1. NH₂ adsorbed on Ru(0001) in the presence of 1.3 preadsorbed ethylbenzene molecules per nm², 1.59 nm² cell, PhEt: ethylbenzene: rev-vdW-DF2 minimum adsorbate–surface N–Ru distance 2.11 Å, d(N–H) in the adsorbate 1.02 Å